DFT results

CaLaAu2Ge2 (P-3m1) by DFT-r2SCAN => density ρ 8.57 g/cm3, energy relative to competing phases 19 meV per atom, atomization energy per atom 4.30 eV per atom, DOS(EF) 0.49 per eV per atom
osmium (Os) (P6/mmm), spin polarisation off by DFT-r2SCAN => density ρ 20.39 g/cm3, atomization energy per atom 6.90 eV per atom, DOS(EF) 1.264 per eV per atom; vs experimental value: Os (P63/mmc): density = 22570 kg/m³ (at STP), cohesive energy = 791 kJ/mol (atomisation enthalpy)
TiBe5 intermetallic (P6/mmm) by DFT-r2SCAN => density ρ 2.73 g/cm3, DOS(EF) 0.32 per eV per atom
VO (Pm-3m) by DFT-PBE => density ρ 5.55 g/cm3, energy relative to competing phases -79 meV per atom, atomization energy per atom 6.24 eV per atom, DOS(EF) 0.64 per eV per atom; vs experimental value: VO (Fm-3m): density = 5.758 g/cm³, cohesive energy = 1195 kJ/mol (heats of formation)
rhenium monosilicide (ReSi) (Pm-3m) by DFT-r2SCAN => density ρ 13.64 g/cm3, atomization energy per atom 6.25 eV per atom, DOS(EF) 0.547 per eV per atom; vs experimental value: ReSi (P213): density = 13.04 g/cm³ (X-ray)
ReCoOsIr5 intermetallic (P4/nmm) by DFT-r2SCAN => density ρ 20.83 g/cm3, atomization energy per atom 7.03 eV per atom, DOS(EF) 0.782 per eV per atom
lithium cobalt oxide Li3Co4O8 (R-3m) by r2SCAN+U => density ρ 4.98 g/cm3, energy relative to competing phases 18 meV per atom
CoAsO4 (Imma) by r2SCAN+U => density ρ 5.10 g/cm3
LiCaFeF6 (P42nm) by DFT-r2SCAN => density ρ 3.19 g/cm3, energy relative to competing phases 39 meV per atom, atomization energy per atom 4.76 eV per atom
potassium molybdenum selenide KMoSe2 (P-1) by DFT-r2SCAN => density ρ 4.77 g/cm3, energy relative to competing phases 152 meV per atom, atomization energy per atom 3.68 eV per atom
calcium metavanadate (CaV2O6) (C2/m) by r2SCAN+rVV10 => density ρ 3.27 g/cm3, atomization energy per atom 6.08 eV per atom
Ba2MgRhSn2 intermetallic (P4/nmm) by DFT-r2SCAN => density ρ 5.68 g/cm3, atomization energy per atom 3.61 eV per atom, DOS(EF) 0.90 per eV per atom
Li14Ba2Pt3 intermetallic (R32), spin polarisation off by DFT-r2SCAN => density ρ 4.22 g/cm3, atomization energy per atom 2.53 eV per atom, DOS(EF) 0.33 per eV per atom
NaMn2O3(OH) (P-1) by r2SCAN+U+rVV10 => density ρ 4.13 g/cm3, energy relative to competing phases 17 meV per atom
RbLi2BO3 (R32) by DFT-r2SCAN => density ρ 2.52 g/cm3, energy relative to competing phases 64 meV per atom, atomization energy per atom 4.90 eV per atom
Li2Fe2(PO4)(P2O7) (Amm2) by r2SCAN+U => density ρ 3.34 g/cm3, energy relative to competing phases 33 meV per atom